Calculated properties

lone Cu adatom on a suspended 1H-MoS2 sheet, one layer thick, strained 6% in biaxial tension, with two nearest S vacancies on opposite surfaces / rev-vdW-DF2 on r2SCAN+rVV10 geometries (remark: not checked against measurements; leaving the opening costs more) / barrier to pass through the sheet from where it lands: 0.23 eV
single Ag atom on freestanding 1H-MoS2 monolayer with one S vacancy in the top S layer / rev-vdW-DF2 on r2SCAN+rVV10 geometries (remark: not checked against measurements) / barrier to pass through the sheet from where it lands (from above): 6.09 eV / barrier to pass through the sheet from where it lands (from below): 4.66 eV
single Ta atom on freestanding 1T-SnS2 monolayer with one S vacancy in the top S layer / HSE06+rVV10 on r2SCAN+rVV10 geometries (remark: not checked against measurements; may not be converged; a trap on the path costs more to leave) / barrier to pass through the sheet from where it lands (from above): 0.40 eV / barrier to pass through the sheet from where it lands (from below): 2.81 eV
single V atom on freestanding 1H-MoS2 monolayer with one S vacancy in the top S layer / HSE06+rVV10 on r2SCAN+rVV10 geometries (remark: not checked against measurements) / barrier to pass through the sheet from where it lands (from above): 3.72 eV / barrier to pass through the sheet from where it lands (from below): 2.30 eV